* orthorhombic SnGeSi2O8 in #44: GGA-PBEsol average distance from Sn to its 6 nearest neighbors 2.008 angstrom